Computed values

compound & system & theory & remark & C_Q (e²qQ/h) of ¹⁷O [MHz] \\
\hline
amorphous InGaZnO4 of low density (5.24 g/cm³) & O atom (bonded to 2 In and 1 Ga; 3.88 Å from the defect) at interstitial H (charge +1; as a hydroxyl; nearest metals Zn at 2.4 Å, In at 2.6 Å, Zn at 2.6 Å, Zn at 2.8 Å and In at 2.9 Å) & LAK on r²SCAN geometries & such values missed their lab check; a learned potential made the glass & 5.29 \\